Simulation summary

[HSE06 hybrid DFT] monoclinic HfSe₂S [P2₁/m], (101̄) surface, outermost layer S, subsurface 2 Se, from the bulk band edges: EA = 4.6 eV
[r²SCAN with HSE06 band edges] sillenite-type Bi₁₂GeO₂₀, lead dopant on a bismuth site (Pb_Bi) (remark: further charges may be stable): PL FWHM (300 K, electron capture, initial charge 0) = 0.54 eV
[HSE06 hybrid DFT] triclinic Ge₇Si₂₅ [P1], aluminum dopant on a germanium site (Al_Ge), Wyckoff position 1a (1.0, 0.99, 0.25): trap level E_t − E_v (0/-1) = 0.03 eV, trap depth E_c − E_t (0/-1) = 1.03 eV
[r²SCAN+rVV10 with HSE06 band edges] CdZnSe2 [R3m], Se on Cd's site (remark: further charges may be stable): number of singly occupied orbitals in the +2 charge state = 0.00, number of singly occupied orbitals in the +1 charge state = 1, number of singly occupied orbitals in the 0 charge state = 0.00, number of singly occupied orbitals in the -2 charge state = 0.00
[r²SCAN with HSE06 band edges] monoclinic CdBiS₂Br [C2/m], bromine-on-sulfur antisite defect (Br_S), atomic position 4i: 0.08, 0, 0.76: trap level E_t − E_v (+1/-1) = 2.39 eV, trap depth E_c − E_t (+1/-1) = 0.19 eV
[HSE06 hybrid DFT] (LaₓDy₁₋ₓ)₂O₃ (x = 0.75) [Ia3̄], random-alloy phase (remark: 4f levels left out): calculated E_g^dir = 5.14 eV, calculated bandgap bowing coefficient b = 0.64 eV
[r²SCAN with HSE06 band edges] SrCuInS3 [P21/m], In on Sr's site, in the growth that favours it most (remark: further charges may be stable): defect formation energy with E_F halfway between the VBM and CBM = 0.72 eV
[r²SCAN with HSE06 band edges] monoclinic AgGeSiP₃ [Cm] (remark: only lower bounds): Fermi-level limit for hole doping measured upward from the top of the valence band = -1.29 eV